Computed values

| crystal | space group | functional | result |
|---|---|---|---|
| Rb3Ac2Ta3O12 | R3 | r²SCAN | D_calc 7.84 g/cm3; energy relative to competing phases 67 meV/atom; cohesive energy of the solid 6.38 eV atom⁻¹ |
| Li₂Mo₂N₃S | P3m1 | r²SCAN+rVV10 | net magnetization 0.00 Bohr magnetons per atom |
| mercury technetium oxide (Hg₃TcO₆) | P1̄ | r²SCAN+rVV10 | net magnetization 0.00 Bohr magnetons per atom |
| CaPt(CN)₂ | Cmcm | GGA-PBEsol | net magnetization 0.00 Bohr magnetons per atom |
| anti-K2NiF4-type K₄OBr₂ | - | r²SCAN+rVV10 | shear modulus μ 10 GPa; Young's modulus 25 GPa |
| mercury chloride (Hg₃Cl₂) | Pa3̄ | r²SCAN+rVV10 | D_calc 6.56 g/cm3; energy relative to competing phases 152 meV/atom; cohesive energy of the solid 1.41 eV atom⁻¹ |
| cesium rubidium bismuth fluoride (CsRb₂BiF₆) | R3 | DD-r²SCANH with spin-orbit coupling | calculated E_gap 8.36 eV |
| beryllium thorium oxide (BeTh₃O₇) | C222₁ | r²SCAN | D_calc 9.28 g/cm3; cohesive energy of the solid 7.65 eV atom⁻¹ |